DFT results

Formula & Case & Functional & Average As–O_phenol distance [Å] & Average As–O(oxo) bond length [Å] & Total number of HBs donated to the outer solvating waters & Count of accepted hydrogen bonds from outer-sphere water \\
\hline
aqueous-phase [AsO(C$_{6}$H$_{4}$O$_{2}$)]− & trigonal pyramidal, singlet, ligand bound by 2 phenolic O; ligand, in any protonation state: catecholate & B3LYP-D4/C-PCM with 12 explicit outer waters & 1.913 & 1.705 & 0.00 & 5 \\